{"compound": "Ti-Hf-Bi compound Ti₂HfBi", "space_group": "P4/mmm", "method": "LDA", "density of states within about 0.2 eV of the Fermi level [states/eV per atom]": 1.139, "mean Fermi velocity [10⁵ m/s]": 2.276}